optB88-vdW run on monoclinic Pt2NbS3Se3 (space group Cm, monoclinic) finished: density of states within about 0.2 eV of the Fermi energy = 0.356 states/eV per atom